Relaxed structures from a DFT study of these cases:
- an N dangling bond (backed by two Si and one Ga) with O in place of the N near the interface of Si3N4 on the polar faces of GaN
- an N dangling bond (backed by two Si and one Ga) near the interface of Si3N4 on the polar faces of GaN

They can include metastable forms and reference structures, such as a clean host or a free molecule. Learned potentials proposed many of the starting structures, and made any amorphous part.

A periodic cell (Ga75H20N145OSi50, charge +1, net moment 1 μB), relaxed in r2SCAN:
291
Lattice="11.4786 0 0 -0.4415 11.4701 0 -0.2932 -0.2245 23.9293" pbc="T T T"
H 7.246 10.3 0.023
N 10.159 1.234 0.445
N 0.03 6.632 0.546
N 9.18 4.406 0.688
N 6.99 1.968 0.795
N 3.837 2.717 0.84
N 0.758 3.57 0.839
N 6.128 4.983 0.764
N 2.168 8.86 0.825
N 10.537 9.638 0.779
N 4.3 11.096 0.781
N 1.683 0.441 0.88
N 3.053 5.778 0.894
N 8.301 7.357 0.928
N 5.263 8.082 0.891
N 7.416 10.406 1.012
Ga 8.734 2.501 1.252
Ga 10.129 7.842 1.347
Ga 9.23 10.974 1.316
Ga 6.53 0.276 1.447
Ga 0.386 1.692 1.366
Ga 5.693 3.174 1.41
Ga 10.945 4.879 1.421
Ga 4.763 6.267 1.415
Ga 1.771 7.039 1.368
Ga 0.836 10.173 1.383
Ga 3.387 0.908 1.462
Ga 2.576 4.074 1.471
Ga 7.844 5.562 1.461
Ga 3.918 9.341 1.49
Ga 6.998 8.617 1.559
N 0.356 1.742 3.339
N 8.796 2.504 3.27
N 10.967 4.832 3.34
N 1.694 7.09 3.348
N 10.107 7.847 3.309
N 9.221 10.938 3.297
N 6.534 0.197 3.401
N 3.475 0.949 3.407
N 5.654 3.26 3.37
N 2.57 4.003 3.409
N 7.874 5.549 3.38
N 4.814 6.316 3.382
N 3.911 9.364 3.408
N 0.817 10.124 3.355
N 7.002 8.613 3.463
Ga 1.683 0.451 3.987
Ga 10.089 1.236 3.992
Ga 7.013 1.996 3.96
Ga 3.904 2.735 4.032
Ga 0.802 3.511 4
Ga 9.21 4.267 3.982
Ga 6.103 5.029 4.021
Ga 3.025 5.807 3.985
Ga -0.052 6.601 4.014
Ga 8.351 7.334 4.014
Ga 2.126 8.862 4.018
Ga 10.53 9.646 3.973
Ga 7.457 10.427 4.005
Ga 5.23 8.084 4.056
Ga 4.347 11.156 4.056
N 7.009 1.985 5.932
N 9.217 4.272 5.933
N 3.025 5.802 5.948
N 10.533 9.644 5.935
N 1.692 0.455 5.958
N 10.096 1.221 5.958
N 3.904 2.74 5.981
N 0.813 3.507 5.954
N 6.116 5.03 5.963
N -0.06 6.577 5.96
N 8.345 7.34 5.955
N 5.229 8.092 5.991
N 2.136 8.871 5.966
N 7.457 10.412 5.96
N 4.346 11.157 6
Ga 6.562 0.207 6.596
Ga 3.45 0.962 6.623
Ga 0.385 1.728 6.62
Ga 8.765 2.491 6.583
Ga 5.676 3.241 6.594
Ga 2.58 4.021 6.601
Ga 10.982 4.784 6.589
Ga 7.887 5.549 6.562
Ga 4.787 6.297 6.6
Ga 1.716 7.082 6.592
Ga 10.107 7.87 6.59
Ga 7.007 8.62 6.571
Ga 3.899 9.368 6.612
Ga 0.817 10.148 6.611
Ga 9.22 10.908 6.606
N 8.762 2.493 8.538
N 5.671 3.232 8.548
N 10.996 4.782 8.543
N 7.884 5.559 8.501
N 4.792 6.284 8.55
N 1.724 7.083 8.536
N 10.116 7.888 8.539
N 7.002 8.62 8.518
N 6.552 0.192 8.561
N 3.452 0.961 8.581
N 0.399 1.723 8.596
N 2.582 4.014 8.562
N 3.9 9.354 8.553
N 0.833 10.144 8.582
N 9.223 10.903 8.577
Ga 9.209 4.296 9.131
Ga -0.046 6.589 9.135
Ga 8.34 7.347 9.115
Ga 5.239 8.077 9.139
Ga 10.095 1.235 9.178
Ga 6.998 1.975 9.191
Ga 3.902 2.745 9.215
Ga 0.838 3.51 9.24
Ga 6.133 5.014 9.158
Ga 3.019 5.795 9.199
Ga 2.144 8.853 9.221
Ga 10.568 9.655 9.243
Ga 7.44 10.39 9.171
Ga 4.325 11.137 9.18
Ga 1.714 0.436 9.284
N 8.352 7.37 11.031
N 10.077 1.244 11.136
N 9.203 4.328 11.056
N 6.147 4.983 11.113
N -0.049 6.621 11.056
N 5.254 8.043 11.077
N 4.294 11.089 11.12
N 6.998 1.956 11.161
N 3.901 2.75 11.178
N 0.834 3.521 11.241
N 3.013 5.793 11.154
N 2.157 8.824 11.18
N 7.441 10.389 11.163
N 1.725 0.42 11.272
N 10.591 9.707 11.28
Ga 6.49 0.158 11.736
Ga 8.772 2.555 11.716
Ga 10.963 4.858 11.657
Ga 7.879 5.617 11.717
Ga 4.806 6.25 11.704
Ga 10.1 7.875 11.726
Ga 7.007 8.575 11.704
Ga 9.186 10.956 11.68
Ga 5.674 3.217 11.772
Ga 1.68 7.045 11.816
Ga 3.942 9.277 11.752
Ga 3.501 0.954 11.864
Ga 0.367 1.708 11.865
Ga 2.609 4.041 11.906
Ga 0.947 10.094 12.016
H 0.206 1.539 13.398
H 3.775 1.129 13.451
N 6.097 0.005 13.564
N 8.914 2.959 13.563
N 10.785 5.196 13.588
N 8.073 5.784 13.635
N 4.997 6.107 13.61
N 10.002 7.812 13.621
N 6.984 8.282 13.59
N 1.413 7.105 13.745
N 4.059 8.683 13.744
N 2.96 4.26 13.822
N 5.566 3.142 13.87
O 8.885 0.16 13.984
H -0.033 4.526 14.011
N 1.554 9.797 13.962
H 6.543 3.374 14.09
Si 9.138 4.579 14.089
H 4.262 9.622 14.125
Si 8.404 7.429 14.152
Si 5.497 7.621 14.199
Si -0.221 6.83 14.269
Si 4.584 4.65 14.374
H 0.442 2.66 14.464
Si 2.387 8.331 14.487
Si 5.568 1.33 14.577
Si 8.781 1.74 14.742
Si 6.952 11.234 14.651
N 0.532 3.408 15.158
N 7.197 1.415 15.336
Si 2.138 3.929 15.299
Si 0.866 10.584 15.253
N 1.489 0.8 15.488
N 10.656 10.611 15.691
N 9.193 4.336 15.757
N 4.622 0.465 15.901
N 10.066 1.841 15.911
N 3.323 2.757 15.864
N 5.698 7.656 15.907
N 8.47 7.863 15.857
N 6.591 10.188 15.924
N -0.39 6.791 16.018
N 4.713 4.826 16.099
Si 10.595 3.457 16.186
N 2.809 8.037 16.173
Si -0.16 0.768 16.255
Si 2.983 1.164 16.265
H 9.032 5.125 16.369
N 1.947 5.272 16.406
Si 7.044 8.6 16.44
Si 9.804 7.593 16.904
Si 4.381 7.931 16.905
N 1.299 10.035 16.899
Si 5.264 10.873 16.92
Si 4.538 3.341 16.996
H 6.404 2.051 17.061
Si 3.445 5.402 17.211
Si 0.485 5.757 17.164
Si -0.358 10.193 17.305
N 4.249 9.58 17.529
N 11.069 4.209 17.621
Si 2.512 9.17 17.609
N 5.678 2.347 17.724
H 6.81 6.043 17.838
N 2.563 1.359 17.917
N -0.154 0.316 18
N 10.314 8.909 17.954
N 9.396 6.437 18.092
N 4.07 6.699 18.106
N 6.848 0.12 18.177
N 3.481 3.997 18.193
N 7.085 8.769 18.153
H 1.927 0.659 18.274
N 0.602 6.744 18.598
H 8.734 2.139 18.666
Si 7.925 5.99 18.797
Si 2.657 2.725 18.942
Si 7.37 10.36 18.884
N 9.639 2.204 19.127
Si 10.058 3.884 19.061
Si 5.908 1.268 19.16
N 8.353 4.424 19.339
N 2.109 8.847 19.34
Si 10.358 0.681 19.418
Si 10.561 6.513 19.381
N 8.975 10.669 19.509
Si 6.502 8.126 19.721
Si 10.108 9.294 19.652
Si 4.279 6.279 19.834
Si 1.605 7.267 19.948
N 4.973 -0.071 19.955
N 1.293 3.025 19.975
N 3.812 2.296 20.113
N 10.926 4.976 20.084
N 5.423 4.898 20.164
N 7.496 6.859 20.25
N 2.566 5.857 20.273
N 9.895 7.77 20.329
N 4.894 7.923 20.277
N 6.637 9.754 20.321
N 6.396 2.471 20.371
Si 7.114 4.034 20.439
N 2.137 0.32 20.504
Si 1.123 4.653 20.619
N -0.029 9.885 20.606
Si 1.715 10.063 20.584
Si 3.769 0.737 20.795
Si 4.891 3.365 20.756
Si 4.778 9.734 20.808
N 10.983 0.932 21.138
Si 1.122 1.591 21.059
H -0.39 10.698 21.123
Si 8.689 7.371 21.478
H 0.166 8.232 21.528
N 0.704 7.365 21.567
N 3.133 9.877 21.68
Si 7.257 10.094 21.921
N 8.358 0.285 22.152
N 7.359 4.3 22.177
N 0.777 4.828 22.33
N 8.199 8.744 22.329
N 4.509 3.638 22.414
N 9.544 6.024 22.368
N 5.526 10.145 22.409
H 7.558 0.823 22.508
N 4.072 0.939 22.473
Si 9.798 1.257 22.499
N 1.667 2.29 22.547
N 10.118 3.034 22.523
H 5.487 6.119 22.564
Si -0.166 6.237 22.652
Si 8.965 4.395 22.84
Si 5.783 4.722 22.944
Si 3.425 2.404 23.048
Si 0.373 3.349 23.046
Si 4.049 10.827 22.96
H 1.933 8.631 23.732
H 10.167 9.395 23.687
H 7.952 7.288 23.846
H 5.013 7.913 23.8

A periodic cell (Ga75H20N145OSi50), relaxed in HSE06:
291
Lattice="11.4786 0 0 -0.4415 11.4701 0 -0.2932 -0.2245 23.9293" pbc="T T T"
H 7.256 10.295 0.024
N 10.161 1.232 0.447
N 0.028 6.631 0.54
N 9.182 4.405 0.684
N 6.995 1.965 0.819
N 3.839 2.715 0.837
N 0.762 3.568 0.835
N 6.131 4.981 0.761
N 2.167 8.857 0.835
N 10.539 9.636 0.791
N 4.304 11.089 0.776
N 1.687 0.433 0.864
N 3.057 5.777 0.885
N 8.306 7.358 0.93
N 5.267 8.079 0.899
N 7.42 10.402 1.012
Ga 8.741 2.5 1.251
Ga 9.233 10.973 1.319
Ga 6.53 0.269 1.446
Ga 0.403 1.682 1.358
Ga 5.691 3.174 1.406
Ga 10.95 4.876 1.412
Ga 4.755 6.261 1.415
Ga 1.781 7.029 1.363
Ga 10.135 7.84 1.351
Ga 0.842 10.182 1.393
Ga 3.378 0.903 1.451
Ga 2.582 4.082 1.464
Ga 7.845 5.562 1.455
Ga 3.919 9.339 1.491
Ga 7.001 8.615 1.562
N 0.357 1.741 3.338
N 8.801 2.503 3.272
N 10.969 4.831 3.335
N 10.109 7.844 3.314
N 9.223 10.936 3.302
N 6.536 0.192 3.402
N 3.48 0.946 3.404
N 5.656 3.26 3.369
N 2.572 3.998 3.408
N 7.878 5.547 3.377
N 4.82 6.315 3.386
N 1.694 7.088 3.351
N 3.913 9.363 3.411
N 0.818 10.12 3.367
N 7.006 8.611 3.467
Ga 1.687 0.451 3.979
Ga 10.095 1.236 3.992
Ga 7.015 1.994 3.952
Ga 3.905 2.732 4.027
Ga 0.805 3.509 3.995
Ga 9.214 4.266 3.978
Ga 6.106 5.027 4.019
Ga 3.027 5.804 3.976
Ga -0.048 6.598 4.013
Ga 8.354 7.331 4.014
Ga 2.127 8.858 4.019
Ga 10.533 9.644 3.976
Ga 7.459 10.426 4.007
Ga 5.232 8.081 4.057
Ga 4.347 11.155 4.055
N 7.011 1.984 5.928
N 9.22 4.271 5.931
N 3.028 5.801 5.944
N 10.534 9.642 5.939
N 1.696 0.455 5.955
N 10.098 1.219 5.959
N 3.908 2.738 5.979
N 0.814 3.507 5.952
N 6.12 5.028 5.962
N -0.059 6.575 5.959
N 8.347 7.337 5.956
N 5.232 8.091 5.992
N 2.139 8.868 5.967
N 7.459 10.41 5.963
N 4.348 11.155 5.999
Ga 6.563 0.207 6.595
Ga 3.453 0.961 6.621
Ga 0.389 1.728 6.615
Ga 8.765 2.49 6.581
Ga 5.678 3.24 6.591
Ga 2.583 4.02 6.596
Ga 10.984 4.782 6.589
Ga 7.889 5.546 6.564
Ga 4.788 6.294 6.598
Ga 1.719 7.079 6.59
Ga 10.109 7.866 6.59
Ga 7.009 8.618 6.573
Ga 3.901 9.367 6.612
Ga 0.821 10.147 6.607
Ga 9.221 10.907 6.608
N 8.762 2.493 8.536
N 5.674 3.231 8.544
N 10.997 4.78 8.541
N 7.886 5.557 8.502
N 4.795 6.283 8.545
N 1.725 7.082 8.533
N 10.117 7.883 8.538
N 7.003 8.619 8.519
N 6.554 0.192 8.56
N 3.455 0.96 8.578
N 0.401 1.722 8.59
N 2.585 4.014 8.555
N 3.903 9.353 8.553
N 0.836 10.142 8.576
N 9.223 10.901 8.582
Ga 9.211 4.294 9.135
Ga -0.043 6.586 9.136
Ga 8.341 7.344 9.118
Ga 5.24 8.074 9.141
Ga 10.098 1.238 9.172
Ga 6.998 1.975 9.194
Ga 3.904 2.746 9.216
Ga 0.843 3.51 9.238
Ga 6.134 5.012 9.16
Ga 3.021 5.794 9.2
Ga 2.147 8.851 9.221
Ga 10.574 9.649 9.238
Ga 7.436 10.389 9.172
Ga 4.328 11.136 9.185
Ga 1.716 0.434 9.278
N 8.353 7.368 11.031
N 10.077 1.243 11.129
N 9.206 4.325 11.059
N 6.148 4.98 11.11
N 3.014 5.797 11.145
N -0.048 6.617 11.055
N 5.256 8.042 11.077
N 4.299 11.087 11.124
N 6.999 1.958 11.16
N 3.901 2.752 11.17
N 0.837 3.521 11.232
N 2.159 8.825 11.178
N 7.438 10.389 11.167
N 1.725 0.416 11.258
N 10.596 9.699 11.271
Ga 9.193 10.949 11.638
Ga 8.772 2.552 11.723
Ga 10.968 4.854 11.66
Ga 7.879 5.614 11.721
Ga 4.805 6.246 11.711
Ga 10.101 7.868 11.729
Ga 7.007 8.571 11.71
Ga 6.489 0.165 11.752
Ga 5.668 3.216 11.781
Ga 1.683 7.044 11.821
Ga 3.943 9.274 11.754
Ga 3.499 0.958 11.861
Ga 0.373 1.709 11.853
Ga 2.61 4.048 11.925
Ga 0.954 10.096 12.018
H 3.728 1.121 13.449
H 0.215 1.526 13.389
N 6.09 0.047 13.581
N 8.919 2.958 13.567
N 10.799 5.193 13.59
N 8.087 5.779 13.633
N 5.009 6.1 13.607
N 9.999 7.808 13.621
N 6.983 8.271 13.592
N 1.399 7.133 13.74
N 4.059 8.682 13.742
N 2.936 4.28 13.802
N 5.552 3.145 13.864
O 8.867 0.181 14.023
H -0.021 4.527 14.021
N 1.561 9.816 13.963
H 6.52 3.388 14.098
Si 9.153 4.578 14.086
H 4.266 9.614 14.129
Si 8.404 7.421 14.153
Si 5.495 7.608 14.196
Si -0.219 6.834 14.267
Si 4.538 4.65 14.361
H 0.448 2.644 14.479
Si 2.381 8.341 14.485
Si 5.553 1.363 14.608
Si 6.935 11.269 14.674
Si 8.776 1.756 14.764
N 0.545 3.396 15.162
Si 2.166 3.908 15.275
Si 0.875 10.594 15.259
N 7.186 1.443 15.362
N 1.488 0.806 15.505
N 10.666 10.615 15.695
N 3.356 2.732 15.845
N 9.206 4.33 15.751
N 4.622 0.458 15.918
N 10.072 1.844 15.922
N 5.696 7.659 15.905
N 8.468 7.864 15.856
N 6.585 10.196 15.927
N -0.395 6.787 16.015
N 4.686 4.825 16.092
Si 10.611 3.456 16.182
N 2.808 8.043 16.17
Si -0.152 0.771 16.263
Si 2.983 1.173 16.287
H 9.044 5.114 16.367
N 1.938 5.255 16.402
Si 7.04 8.607 16.432
Si 9.804 7.591 16.9
Si 4.379 7.928 16.902
N 1.302 10.038 16.903
Si 5.257 10.871 16.925
Si 4.513 3.334 16.989
H 6.384 2.046 17.065
Si 3.432 5.394 17.206
Si 0.483 5.75 17.157
Si -0.354 10.194 17.306
N 4.249 9.572 17.533
N 11.062 4.215 17.62
Si 2.515 9.165 17.603
N 5.662 2.348 17.728
H 6.806 6.054 17.843
N 2.557 1.363 17.931
N 10.314 8.908 17.949
N -0.158 0.311 18.003
N 9.396 6.436 18.089
N 4.058 6.697 18.1
N 7.083 8.775 18.148
N 6.835 0.122 18.18
N 3.481 4.004 18.205
H 1.978 0.639 18.326
N 0.6 6.743 18.59
H 8.733 2.146 18.69
Si 7.927 5.994 18.797
Si 2.66 2.73 18.945
Si 7.363 10.364 18.878
N 9.645 2.21 19.13
Si 10.058 3.891 19.057
Si 5.892 1.278 19.154
N 8.351 4.429 19.34
N 2.107 8.845 19.336
Si 10.36 0.683 19.419
Si 10.563 6.516 19.376
N 8.971 10.671 19.505
Si 10.105 9.298 19.641
Si 6.498 8.127 19.712
Si 4.272 6.278 19.822
Si 1.599 7.265 19.937
N 4.971 -0.068 19.956
N 1.292 3.032 19.976
N 3.808 2.293 20.122
N 10.925 4.982 20.081
N 5.422 4.904 20.178
N 7.493 6.862 20.246
N 2.561 5.862 20.273
N 9.891 7.774 20.323
N 4.892 7.925 20.266
N 6.634 9.753 20.315
N 6.392 2.481 20.365
Si 7.105 4.046 20.436
N 2.134 0.319 20.509
Si 1.12 4.66 20.614
N -0.029 9.888 20.592
Si 1.715 10.062 20.576
Si 3.767 0.731 20.8
Si 4.89 3.364 20.756
Si 4.779 9.739 20.799
N 10.987 0.933 21.141
Si 1.126 1.6 21.056
H -0.386 10.701 21.108
Si 8.685 7.372 21.469
H 0.147 8.221 21.499
N 0.691 7.361 21.55
N 3.137 9.885 21.669
Si 7.258 10.09 21.912
N 8.367 0.276 22.157
N 7.36 4.301 22.174
N 0.769 4.829 22.324
N 8.191 8.739 22.325
N 4.514 3.631 22.415
N 9.539 6.026 22.364
N 5.528 10.146 22.399
H 7.565 0.819 22.492
N 4.07 0.936 22.476
Si 9.805 1.254 22.503
N 1.672 2.3 22.541
N 10.119 3.03 22.527
H 5.485 6.116 22.565
Si -0.174 6.234 22.641
Si 8.967 4.394 22.836
Si 5.784 4.718 22.938
Si 3.424 2.404 23.044
Si 0.376 3.351 23.042
Si 4.051 10.826 22.953
H 1.929 8.636 23.745
H 10.177 9.396 23.702
H 5.016 7.908 23.811
H 7.963 7.294 23.85

A periodic cell (Ga75H20N145OSi50), relaxed in HSE06:
291
Lattice="11.4786 0 0 -0.4415 11.4701 0 -0.2932 -0.2245 23.9293" pbc="T T T"
H 7.25 10.289 0.02
N 10.163 1.232 0.444
N 0.03 6.63 0.537
N 9.184 4.405 0.682
N 6.995 1.964 0.812
N 3.841 2.715 0.836
N 0.764 3.567 0.832
N 6.132 4.98 0.763
N 2.166 8.856 0.836
N 10.539 9.635 0.79
N 4.305 11.088 0.772
N 1.686 0.432 0.855
N 3.056 5.775 0.883
N 8.306 7.355 0.929
N 5.265 8.076 0.899
N 7.418 10.399 1.008
Ga 8.74 2.498 1.254
Ga 9.231 10.97 1.32
Ga 6.531 0.268 1.448
Ga 0.405 1.681 1.361
Ga 5.693 3.17 1.41
Ga 10.952 4.873 1.415
Ga 4.752 6.26 1.42
Ga 1.78 7.028 1.368
Ga 10.135 7.839 1.353
Ga 0.841 10.182 1.395
Ga 3.376 0.901 1.452
Ga 2.583 4.081 1.468
Ga 7.847 5.56 1.459
Ga 3.917 9.337 1.491
Ga 7 8.612 1.564
N 0.353 1.738 3.337
N 8.797 2.5 3.27
N 10.965 4.827 3.337
N 10.105 7.84 3.314
N 9.218 10.933 3.299
N 6.531 0.19 3.4
N 3.473 0.943 3.403
N 5.652 3.256 3.37
N 2.567 3.995 3.41
N 7.874 5.543 3.379
N 4.814 6.31 3.388
N 1.688 7.085 3.353
N 3.907 9.359 3.41
N 0.812 10.119 3.366
N 7.001 8.606 3.466
Ga 1.68 0.447 3.988
Ga 10.09 1.232 3.994
Ga 7.012 1.99 3.958
Ga 3.9 2.728 4.03
Ga 0.799 3.503 4.001
Ga 9.21 4.261 3.984
Ga 6.102 5.024 4.022
Ga 3.021 5.8 3.982
Ga -0.054 6.594 4.019
Ga 8.35 7.327 4.019
Ga 2.12 8.857 4.023
Ga 10.528 9.641 3.979
Ga 7.454 10.422 4.009
Ga 5.226 8.078 4.058
Ga 4.341 11.152 4.055
N 7.006 1.979 5.931
N 9.212 4.263 5.936
N 3.017 5.795 5.947
N 10.524 9.636 5.937
N 1.683 0.449 5.962
N 10.089 1.213 5.956
N 3.898 2.732 5.98
N 0.803 3.5 5.958
N 6.113 5.023 5.963
N -0.07 6.571 5.965
N 8.34 7.331 5.959
N 5.221 8.086 5.991
N 2.126 8.866 5.971
N 7.45 10.404 5.958
N 4.338 11.15 5.997
Ga 6.554 0.2 6.596
Ga 3.442 0.954 6.624
Ga 0.373 1.72 6.63
Ga 8.761 2.48 6.592
Ga 5.67 3.233 6.593
Ga 2.572 4.013 6.599
Ga 10.974 4.778 6.597
Ga 7.882 5.54 6.569
Ga 4.78 6.289 6.599
Ga 1.708 7.075 6.594
Ga 10.099 7.867 6.604
Ga 7 8.613 6.574
Ga 3.89 9.363 6.614
Ga 0.804 10.142 6.621
Ga 9.212 10.901 6.612
N 8.758 2.48 8.547
N 5.661 3.225 8.544
N 7.877 5.547 8.507
N 4.783 6.274 8.545
N 1.712 7.076 8.536
N 6.991 8.608 8.513
N 6.539 0.184 8.553
N 3.44 0.951 8.58
N 0.377 1.711 8.604
N 2.57 4.006 8.558
N 10.984 4.776 8.55
N 10.105 7.889 8.553
N 3.887 9.347 8.553
N 0.809 10.135 8.59
N 9.207 10.893 8.567
Ga 9.199 4.281 9.143
Ga -0.058 6.587 9.14
Ga 8.329 7.34 9.119
Ga 5.229 8.069 9.137
Ga 10.076 1.201 9.218
Ga 6.988 1.964 9.187
Ga 3.89 2.736 9.212
Ga 0.827 3.497 9.241
Ga 6.123 5.005 9.158
Ga 3.008 5.787 9.198
Ga 2.127 8.848 9.221
Ga 7.432 10.382 9.179
Ga 4.318 11.13 9.185
Ga 1.699 0.427 9.286
Ga 10.537 9.667 9.289
N 8.34 7.356 11.035
N 6.984 1.95 11.149
N 9.193 4.313 11.076
N 6.136 4.97 11.114
N 3.001 5.788 11.145
N -0.059 6.612 11.064
N 5.236 8.028 11.072
N 7.403 10.37 11.124
N 4.279 11.08 11.126
N 10.049 1.193 11.163
N 3.885 2.741 11.167
N 0.823 3.509 11.239
N 2.139 8.82 11.179
N 1.708 0.41 11.264
N 10.547 9.718 11.31
Ga 10.962 4.846 11.64
Ga 6.482 0.144 11.729
Ga 8.763 2.51 11.719
Ga 7.863 5.611 11.717
Ga 4.792 6.24 11.706
Ga 10.089 7.88 11.722
Ga 6.99 8.576 11.693
Ga 3.926 9.268 11.742
Ga 5.655 3.199 11.759
Ga 1.675 7.041 11.817
Ga 3.48 0.944 11.866
Ga 0.337 1.686 11.856
Ga 2.6 4.037 11.914
Ga 9.092 10.934 11.914
Ga 0.915 10.088 12.008
H 3.722 1.104 13.446
H 0.22 1.546 13.403
N 8.913 2.983 13.538
N 6.161 0.082 13.572
N 10.813 5.199 13.612
N 5.017 6.095 13.603
N 10.005 7.805 13.617
N 6.981 8.255 13.574
N 8.093 5.791 13.656
N 1.409 7.128 13.746
N 4.066 8.677 13.736
O 8.473 11.158 13.722
N 2.946 4.285 13.793
N 5.562 3.135 13.868
H 6.535 3.407 14.034
H 0.003 4.53 14.018
Si 9.184 4.601 14.003
N 1.572 9.809 13.964
Si 8.409 7.446 14.148
H 4.278 9.609 14.121
Si 5.505 7.606 14.185
Si -0.21 6.854 14.265
Si 4.548 4.648 14.352
H 0.471 2.64 14.469
Si 2.396 8.341 14.481
Si 5.618 1.349 14.591
Si 7.104 11.255 14.556
Si 8.695 2.311 15.088
N 0.572 3.403 15.147
N 7.296 1.434 15.326
Si 2.193 3.925 15.268
Si 0.894 10.584 15.259
N 1.502 0.799 15.504
N 9.106 4.06 15.693
N 10.688 10.592 15.704
N 3.358 2.744 15.844
N 4.668 0.491 15.901
N 5.718 7.679 15.892
N 8.476 7.876 15.85
N 6.643 10.241 15.881
N 10.115 1.842 15.969
N -0.406 6.778 16.009
N 4.698 4.831 16.085
Si 10.715 3.421 16.214
N 2.826 8.04 16.171
Si -0.137 0.739 16.262
Si 3.005 1.18 16.271
H 8.669 4.66 16.383
N 1.949 5.264 16.403
Si 7.057 8.649 16.403
Si 9.798 7.59 16.897
Si 4.405 7.939 16.89
N 1.328 10.039 16.906
Si 5.308 10.885 16.88
Si 4.518 3.341 16.981
H 6.387 2.034 17.069
Si 3.448 5.407 17.203
Si 0.501 5.784 17.151
Si -0.325 10.181 17.316
N 4.281 9.591 17.501
N 11.053 4.261 17.605
Si 2.55 9.174 17.598
N 5.677 2.366 17.722
H 6.825 6.048 17.832
N 2.584 1.367 17.92
N -0.133 0.304 18.008
N 10.327 8.901 17.952
N 9.405 6.436 18.091
N 4.083 6.707 18.095
N 7.093 8.795 18.13
N 6.852 0.14 18.169
N 3.493 4.013 18.202
H 2.021 0.634 18.322
N 0.614 6.759 18.587
Si 7.938 6.005 18.799
H 8.684 2.167 18.927
Si 2.676 2.733 18.938
Si 7.375 10.379 18.867
Si 5.896 1.281 19.149
N 9.677 2.223 19.118
Si 10.066 3.905 19.064
N 8.358 4.432 19.336
N 2.133 8.852 19.331
Si 10.383 0.683 19.416
Si 10.575 6.532 19.374
N 8.983 10.681 19.5
Si 10.113 9.304 19.64
Si 6.509 8.143 19.695
Si 4.287 6.288 19.817
N 4.982 -0.063 19.95
Si 1.616 7.276 19.936
N 1.303 3.037 19.964
N 3.825 2.295 20.113
N 10.942 4.994 20.072
N 5.433 4.909 20.174
N 7.498 6.873 20.238
N 2.575 5.87 20.267
N 9.897 7.782 20.324
N 4.906 7.937 20.258
N 6.647 9.766 20.305
N 6.406 2.488 20.356
Si 7.106 4.061 20.438
N 2.146 0.326 20.5
Si 1.135 4.666 20.612
N -0.014 9.891 20.583
Si 1.73 10.069 20.569
Si 3.778 0.734 20.798
Si 4.9 3.368 20.755
Si 4.79 9.747 20.794
N 11.001 0.93 21.143
Si 1.137 1.604 21.053
H -0.37 10.702 21.103
N 0.701 7.365 21.545
Si 8.691 7.378 21.468
H 0.159 8.226 21.496
N 3.148 9.893 21.663
Si 7.266 10.098 21.907
N 8.376 0.284 22.149
N 7.366 4.309 22.172
N 0.777 4.833 22.319
N 8.196 8.745 22.32
N 4.521 3.633 22.411
N 9.545 6.028 22.357
N 5.537 10.154 22.392
H 7.577 0.822 22.5
N 4.079 0.941 22.472
Si 9.815 1.256 22.507
N 1.682 2.308 22.534
N 10.126 3.033 22.521
H 5.487 6.117 22.566
Si -0.167 6.237 22.64
Si 8.972 4.397 22.838
Si 5.787 4.72 22.943
Si 3.431 2.406 23.045
Si 0.383 3.354 23.04
Si 4.059 10.83 22.951
H 1.926 8.633 23.746
H 10.177 9.395 23.701
H 7.961 7.288 23.849
H 5.014 7.903 23.811
